r²SCAN predicts that the Mo-F pair (Mo on Cu's site and F on Cu's site) in Cu (Fm-3m) (108-site supercell, 2.10 Å apart, on lattice sites 2.53 Å apart, sharing 4 host neighbours) (remark: this method missed its lab check on indium's pairs in Cu and Ag) has a binding energy (positive if they attract) of 0.220 eV. rev-vdW-DF2 on r2SCAN+rVV10 geometries predicts that lone antimony atom on a free-standing one-layer GaS membrane with one missing S atom in the top face (remark: the same calculation in r2SCAN+rVV10 missed its lab check; may not be converged) has a binding energy (at its deepest site, against the free atom, positive if bound) of 2.67 eV, an energy relative to the free atom (at the transition state for passing through) of 0.92 eV, an energy relative to an adatom on the pristine sheet (at its deepest site) of -2.45 eV and an energy relative to an adatom on the pristine sheet (at the transition state for passing through) of 1.14 eV. RPBE on rescaled r2SCAN geometries gives Cu on one Al site paired with F displaced from the center of a second, vacant Al site in aluminum (No. 225) (supercell of 108 sites, pair distance 4.51 Å, ideal sites 4.88 Å apart, 1 shared host neighbour, F with 3 neighbouring Al) (remark: the same calculation in r2SCAN missed its lab check on indium's pairs in Cu and Ag; takes r2SCAN's k-mesh correction, which is too large for this functional; may include binding to the vacancy beside F; may not be converged with the k-mesh) a binding energy (positive if they attract) of 0.075 eV. rev-vdW-DF2 on r2SCAN+rVV10 geometries gives one Mo atom on free-standing graphene with a divacancy whose 4 rim atoms are replaced by N and O in turn (remark: the same calculation in r2SCAN+rVV10 missed its lab check; a lower state that displaces an atom of the sheet isn't counted) a binding energy (at its deepest site, against the free atom, positive if bound) of 4.60 eV and an energy relative to an adatom on the pristine sheet (at its deepest site) of -4.24 eV.